| formula | symmetry | system | measured | method | remark | result |
|---|---|---|---|---|---|---|
| TiIn3 | I4/mmm | - | - | rMS-RPBEl | - | theoretical energy gap 0.00 eV |
| cubic Nb6RuIr | Pm-3 | - | - | LDA | - | longitudinal sound velocity vl (polycrystalline) 5.858 km s⁻¹; vt (polycrystal) 3.009 km s⁻¹; θD from the mean sound velocity 396.1 K |
| orthorhombic Co2MnNiB2 | Fmm2 | +0.75% shear strain between [001] and [100] | - | PBEsol+DMFT | - | largest long-lived d-shell local moment in the paramagnetic state 2.616 Bohr magnetons; largest equal-time local magnetic moment of any d shell 3.021 Bohr magnetons |
| tetragonal TaNbSi2As2 | P4mm | - | - | r²SCAN+SOC | - | mean atomic volume 16.1 Å3/atom |
| tetragonal Li2HgBr4 | I-42m | at 1.5 GPa | - | PET-OMAD-S+D3(BJ) (machine-learned potential) | - | mean atomic volume 24.3 Å3/atom |
| tetragonal NiAuSn | I4/mmm | - | - | r²SCAN | - | cell parameter a 4.062 Å; cell length c 12.55 Å; crystallographic density Dx 12.00 g/cm^3; mean nearest-neighbor separation 2.678 Å; shortest Ni–neighbor distance in the first coordination shell 2.660 Å; distance from nickel to the furthest atom in its first coordination sphere 2.872 Å |
| NiAu3 | I4/mmm | - | - | r²SCAN | - | mean atomic volume 15.8 Å3/atom |
| rhombohedral PdNiF6 | R-3 | - | - | MN15-L | - | theoretical energy gap 1.32 eV |
| rhombohedral Na4CaSb2 | R-3m | - | - | PBEsol | - | lowest zone-center optical phonon frequency (negative if imaginary) 61.54 cm^-1 |
| Ba5S4Se | C2/m | - | - | r²SCAN | - | crystallographic density Dx 4.385 g/cm^3; mean nearest-neighbor separation 3.211 Å; cell parameter a 15.17 Å; b lattice parameter 4.574 Å; cell length c 11.21 Å; conventional unit-cell parameter β 119.5 ° |
| orthorhombic Ba2SnO4 | Pbam | - | - | HSE06+BSE | - | n at 589 nm including e–h interaction 2.108 |
| Cd3HgSSe2Te | Cm | - | - | PBEsol | - | isotropic shear modulus μ (Hill approximation) 15.27 GPa; aggregate Young's modulus Y (VRH) 41.64 GPa; highest zone-center phonon frequency of the computed cell 264.4 cm^-1; mixing energy relative to Cd4SSe2Te and Hg4SSe2Te in the I-42m structure 2.739 meV atom⁻¹; Poisson's ratio (Hill) 0.363; longitudinal sound velocity vl (polycrystalline) 3.394 km s⁻¹ |
| Cd6S3Se2Te | R3m | - | - | Stillinger-Weber (force field) | - | mean atomic volume 27.1 Å3/atom |
| orthorhombic Y2Fe4Si3Ge | Amm2 | +2.4% biaxial strain in the (001) plane, other dimensions held | - | SCAN | - | theoretical energy gap 0.00 eV |
| rhombohedral GeBiTe3 | R-3 | +3% uniaxial strain along [1-100] | - | PET-OMat-S+D3(BJ) (machine-learned potential) | without LO-TO splitting | highest optical phonon frequency at Γ 278 cm^-1 |
| orthorhombic Al5Bi3Se3 | Pmm2 | - | - | HSEsol | - | theoretical energy gap 0.54 eV |
| Al4N3Sb | Cm | - | - | HSE06 | - | DOS within ~0.2 eV of EF 0.205 states/eV per atom |
| rhombohedral La2PtS | R-3m | - | - | r²SCAN | - | mean atomic volume 27.2 Å3/atom |
| tetragonal SnSi3 | P-4m2 | +3% uniaxial strain along [100] | - | r²SCAN | - | cell length c 5.685 Å; crystallographic density Dx 3.543 g/cm^3; mean nearest-neighbor separation 2.448 Å; shortest Si–neighbor distance in the first coordination shell 2.398 Å; distance from silicon to the furthest atom in its first coordination sphere 2.583 Å; average Poisson strain -0.635 % |
| tetragonal LiCuSc2Se4 | I-42m | - | - | r²SCAN | - | cell parameter a 5.924 Å; cell length c 11.48 Å; crystallographic density Dx 3.928 g/cm^3; mean nearest-neighbor separation 2.493 Å; shortest Cu–neighbor distance in the first coordination shell 2.447 Å; distance from copper to the furthest atom in its first coordination sphere 2.447 Å |
| monoclinic In3GaSe3S | Cm | at 2 GPa | - | rVV10 | - | theoretical minimum vertical band gap 0.274 eV |
| LiZrPtGa | F-43m | +4.5% biaxial strain in the (001) plane | - | r²SCAN | - | mean atomic volume 16.3 Å3/atom |
| trigonal Al6NP5 | P3m1 | - | - | r²SCAN | - | crystallographic density Dx 2.438 g/cm^3; mean nearest-neighbor separation 2.247 Å; cell parameter a 3.755 Å; cell length c 18.45 Å; Al-site bond distance averaged over the first neighbor shell 2.300 Å |
| CsYSeTe | R3m | - | - | PET-OMat-S (machine-learned potential) | - | mean atomic volume 36.4 Å3/atom |
| hexagonal Mo4B2SnGe | P-6m2 | - | - | r²SCAN | - | ab-plane electron-phonon resistivity at room temperature 24.11 μΩ-cm; phonon-limited resistivity along the c axis at room temperature 57.66 μΩ-cm; electron-phonon coupling strength λ 0.479; electron mean free path at room temperature 5.085 nm |
| orthorhombic Nb3C | Cmcm | on the lattice of V3C | - | vdW-DF-cx | - | DOS within ~0.2 eV of EF 0.453 states/eV per atom |
| hexagonal HfCoP | P-6m2 | - | - | HSE06 | - | bulk modulus B 207 GPa |
| tetragonal Ta2Pd | P4/nmm | +0.75% shear strain between [001] and [100] | - | r²SCAN | - | lowest zone-center optical phonon frequency (negative if imaginary) 80.25 cm^-1 |
| monoclinic Ba2N2F | C2/c | +2% biaxial strain in the (001) plane | - | r²SCAN | - | mean atomic volume 20.4 Å3/atom |
| monoclinic FeAlO4 | P2_1/c | - | - | r²SCAN | not the ground state | mean atomic volume 8.9 Å3/atom |
| triclinic BeCdGeS3O | P1 | +2% biaxial strain in the (010) plane, other dimensions held | - | r²SCAN | - | ε(0) 9.7 |
| cubic AlN | Fm-3m | -3% biaxial strain in the (110) plane | unstrained AlN (wurtzite, P63mc): band gap = 6.28 eV (300 K) | QSGW | - | theoretical energy gap 6.61 eV |